When a Sb-on-Se substitution in ordered Mg0.25Zn0.75Se (P-43m) (ordered phase of the alloy) is calculated with r²SCAN (remark: this charge state isn't settled), the closest antimony–zinc distance, charge state +1 is 2.60 Å and the displacement of Sb from the lattice site in charge state +1 is 0.12 Å.
We ran ωB97X-D3(BJ) on the product complex of the gas-phase ligand exchange PtH(CH3)(CO)2 + AlH3 → PtH2(CO)2 + AlH2(CH3) (singlet) and found that its length of the Pt–C bond that is cleaved in the reaction is 3.91 Å, its Pt-C MBO (bond broken on reaction) is 0.00, its length of the Al–H bond that is cleaved in the reaction is 1.85 Å, its Al-H MBO (bond broken on reaction) is 0.41, its Pt-H bond distance (bond that forms during the reaction) is 1.75 Å and its Mayer bond order for the platinum–hydrogen bond established in the course of the reaction is 0.48.